Relaxed structures from a DFT study of the gas-phase addition OsO4 + HF → OsO3(OH)F

They can include metastable forms and fragments. Learned potentials proposed many of the starting structures.

A free molecule (1 F, 1 H, 4 O and 1 Os atoms, singlet), relaxed in ωB97X-D3(BJ):
7
pbc="F F F"
Os -0.062 -0.313 0.36
F -0.761 -0.147 -1.453
O 0.756 1.253 -0.32
H 0.428 1.368 -1.229
O 0.809 0.02 1.757
O 0.471 -1.851 -0.035
O -1.641 -0.332 0.919
